DFT results

DFT-r2SCAN gives cubic Ba2BiAlO6 [Fm-3m] a volume of 13.4 Å³/atom.
r2SCAN+U predicts that orthorhombic BaPb3Fe2Nb2O12 [Aem2] has a shear modulus of 56 GPa and a Young's modulus of 147 GPa.
r2SCAN+rVV10, from the optical spectrum predicts that orthorhombic Rb2AgAu2 [Immm] has a plasma energy of the free electrons of 4.24 eV.
r2SCAN+U gives Tm2Mo2O7 [I41/a] (remark: 4f moments left out) a magnetic moment of 0.36 μB/atom.
DFT-r2SCAN gives orthorhombic Ti3Be2Ge2 [Immm] (spin-orbit: if heavy) a resistivity at 300 K of a square wire 8 nm wide in r2SCAN, with any correction for spin-orbit coupling of 40.0 μΩ cm.
HSE06, on the structure from r2SCAN+U gives triclinic MnTiGeO5 [P-1] an electronic permittivity of 4.15.
r2SCAN+U gives orthorhombic TlYNi2O7 [Imma] a bulk modulus of 206 GPa.
an optimally tuned hybrid (PBE-based, with a spin-orbit correction) predicts that tetragonal Cd2PI [I-42d] has a computed excess of the least direct gap over the band gap, by the optimally tuned hybrid of 0.00 eV.